DFT results

crystal, symmetry, theory, cV(298 K) [J g⁻¹ K⁻¹]
SrAl2(P2O7)2, P-1, r2SCAN, 0.657
Na2Cr2TiS6, C2/m, r2SCAN, 0.632
La3AlVSe7, P6_3, r²SCAN+rVV10, 0.271
AgScS2, P-3m1, r2SCAN, 0.426
stannite Cu2ZnGeS4, -, r2SCAN, 0.457
rock-salt SrO, Fm-3m, r2SCAN, 0.432
C4H10CdCl4F6N2, C2/c, r²SCAN+rVV10, 0.746
Ca3FeRhO6, R-3c, r²SCAN+U, 0.588
Na2BaTiO4, I-42m, r2SCAN, 0.549
Y2O2Te, Fddd, r2SCAN, 0.322
KSbB2O6, Cc, r2SCAN, 0.568
tetragonal Na3SbS4, P-42_1c, r2SCAN, 0.582
RbLaS2, R-3m, r²SCAN+rVV10, 0.329
Cs2Al2O(AsO4)2, P-1, r2SCAN, 0.441
LaFe2SnO6, P1, r²SCAN+U, 0.428
SrTi(BO3)2, R-3, r2SCAN, 0.630
CaLa2ZrO6, R3, r2SCAN, 0.408
InGaAl2O6, C2/c, r2SCAN, 0.521
SnS2, Fd-3m, r2SCAN, 0.372
Ba2GaSbS5, Pnma, r²SCAN+rVV10, 0.333
Na2TiF6, P321, r2SCAN, 0.906
TiVF6, R-3, r²SCAN+U, 0.770
C16H14K2N6O5, C2, r²SCAN+rVV10, 0.976
KMoSbO5, P2_1/c, r2SCAN, 0.464